Al in place of one Si atom in the top plane of the Si/Ti-terminated C54-TiSi2(131) surface, axes a < b < c
functional: rev-vdW-DF2
height of Al above the clean surface's top atoms: 0.24 Å
displacement of Al from the lattice site: 0.27 Å
distance from Al to the nearest Ti: 2.61 Å
distance from Al to the nearest Si: 2.62 Å
Bader charge of Al: 0.35 e
largest displacement of a host atom: 0.07 Å